DFT results

1. Ti-Ir-Au compound Ti$_{3}$Ir$_{2}$Au$_{3}$ [P-62m]: r2SCAN calculated band gap with spin-orbit coupling 0.00 eV
2. indium(II) iodide (InI$_{2}$) [Pnna]: r2SCAN+rVV10 mean Bader charge (In) 0.91 e, mean Bader charge (I) -0.46 e
3. Ca-Mg-In compound CaMgIn$_{6}$ [P-6m2]: r2SCAN mean Bader charge (Ca) 1.29 e, mean Bader charge (Mg) 1.41 e, mean Bader charge (In) -0.45 e
4. Sr-Pd-Ga compound Sr$_{2}$Pd$_{2}$Ga$_{3}$ [C2/m]: r2SCAN absorption of a small sphere in water (400 to 700 nm) 23 μm²/μm³, absorption of a small sphere in water (700 to 1350 nm) 7.1 μm²/μm³
5. Gd$_{5}$O$_{4}$(TeO$_{3}$)$_{2}$Br$_{3}$ [C2/m]: r2SCAN shifted to the HSE06 gap onset of direct absorption at 1 per μm 4.61 eV, calculated onset above band gap 0.02 eV, onset of direct absorption at 10 per μm 4.67 eV, direct absorption at 589 nm 0.00 per μm, efficiency of an ideal solar cell 0.5 μm thick by direct absorption 0.0 %
6. cerium titanium antimonide Ce$_{3}$TiSb$_{5}$ [P6$_{3}$/mcm]: r2SCAN+rVV10 states at the Fermi level 0.57 per eV per atom
7. yttrium nickel silicide Y$_{2}$Ni$_{2}$Si [C2/c]: r2SCAN elastic constant (C11) 170 GPa, elastic constant (C12) 74.2 GPa, elastic constant (C13) 85.6 GPa, elastic constant (C22) 141 GPa, elastic constant (C23) 85.0 GPa, elastic constant (C33) 151 GPa
8. Ga-Al compound Ga$_{6}$Al [P4/mmm]: r2SCAN mean Bader charge (Ga) -0.12 e, mean Bader charge (Al) 0.69 e
9. zinc palladium oxide ZnPdO$_{3}$ [R-3]: r2SCAN distance to the next valence band 0.17 eV
10. Ca3Mg2Ag7 [R-3m]: r2SCAN field gradient Vzz (Mg) -0.82 ×10²¹ V/m², field gradient's asymmetry (Mg) 0.00, quadrupole coupling size (Mg) 3.95 MHz, highest NQR line (Mg) 1.19 MHz
11. Cs2LiInBr6 [R-3m]: r2SCAN+rVV10 calculated least direct gap 2.77 eV
12. U$_{2}$SbN$_{2}$ [I4/mmm]: r2SCAN absorption of a small sphere in water (400 to 700 nm) 12 μm²/μm³, absorption of a small sphere in water (700 to 1350 nm) 4.9 μm²/μm³